{"formula": "scheelite-type EuMoO4", "xc": "r²SCAN", "maximum atomic magnetic moment μ_max [μB]": 6.57, "magnetisation μ0M [T]": 0.98, "spin polarization ratio at the Fermi energy (absolute value) [%]": 100, "min(E_non-FM) − EFM [meV per magnetic atom]": 15}
{"formula": "triclinic P3H5F10", "sg": "P1, No. 1", "xc": "HSE", "calculated bandgap [eV]": 8.7}